Simulation summary

| crystal | symmetry | case | functional | v_t (polycrystal) [km s⁻¹] | elastic Debye temperature θ_D [K] |
|---|---|---|---|---|---|
| Mg2ZnCdO4 | P1 | P1 order | SevenNet-0 (machine-learned potential) | 3.213 | 484.7 |
| GaAl₃P₃Sb | R3m | - | HSE06 | 3.696 | 433.1 |